DFT results

| Compound | Space group | System | Theory | Remark | Surface energy [J/m²] |
|---|---|---|---|---|---|
| CsCuSe (100) | Cmcm | 10.9 Å thick film | r2SCAN+rVV10+SOC | doubtful: it includes the strain energy of another functional's geometry | 0.33 |
| Pt<sub>3</sub>B<sub>2</sub> (10-10) | R-3c | 3.4 Å thick film | r2SCAN+SOC | - | 1.39 |
| Na<sub>2</sub>Ta<sub>2</sub>SeS<sub>3</sub> (11-20) | P3m1 | 5.1 Å thick film | HSE06 | doubtful: it includes the strain energy of another functional's geometry | 1.09 |
| KScSe<sub>2</sub> (11-20) | R3m | 5.9 Å thick film | PBEsol | - | 0.61 |
| Li<sub>2</sub>BaMg<sub>2</sub>Si<sub>2</sub> (10-10) | R-3m | 3.9 Å thick film | HSE06 | doubtful: it includes the strain energy of another functional's geometry | 0.84 |
| Ca<sub>2</sub>MgNi<sub>2</sub> (100) | Immm | 10.3 Å thick film | r2SCAN | - | 0.98 |
| NaO<sub>3</sub> (010) | Imm2 | 10.8 Å thick film | r2SCAN | - | 0.61 |
| In2S3 | R-3c | (11-20) surface, 13.1 Å film | optPBE-vdW | - | 0.59 |
| MgPb<sub>6</sub>S<sub>7</sub> (001) | C2/m | 9.1 Å thick film | MACE-MPA-0 (machine-learned potential) | - | 0.17 |
| La<sub>8</sub>AgCu<sub>2</sub> (010) | C2/m | 7.7 Å thick film | HISS | doubtful: it includes the strain energy of another functional's geometry | 0.80 |
| LaRu (11-20) | P6<sub>3</sub>/mmc | 7.3 Å thick film | PET-MAD-S 1.6 (machine-learned potential) | - | 1.14 |
| TiTa4W5 | P4/mmm | (101) surface, 9.4 Å film | PET-MAD-S 1.6 (machine-learned potential) | - | 3.42 |